{"formula": "dissociative ionization of gaseous Rh(SiH₃)(CO)₃ to Rh(SiH₃)(CO)₂⁺ + CO + 2e⁻ by electron impact", "xc": "B2GP-PLYP-D3(BJ)//ωB97X-D3(BJ)", "remark": "not checked against measurements", "thermochemical threshold at 0 K [eV]": 9.48}
{"formula": "gas-phase dissociative electron attachment e⁻ + Si(iPr)Cl3 → Si(iPr)Cl2 + Cl⁻", "xc": "ωB97M-V//ωB97X-D3(BJ)", "remark": "not checked against measurements", "thermochemical threshold at 0 K [eV]": 1.30}